With HSE06 on r2SCAN geometries, we obtain for an O atom (neighbours Zn at 1.82 Å (which has 3 O), In at 2.10 Å (5 O), In at 2.23 Å (5 O); 3.91 Å from the defect) at an O vacancy (charge 0; the missing O was bonded to 3 In and 1 Ga; nearest metals In at 2.0 Å, Ga at 2.0 Å, In at 2.2 Å, In at 2.5 Å and Zn at 3.5 Å) in underdense amorphous InGaZnO4 of density 4.75 g/cm³ (remark: such values missed their lab check; a learned potential made the glass) a C_Q(¹⁷O) of 4.21 MHz and a quadrupolar asymmetry parameter ηQ of 0.65.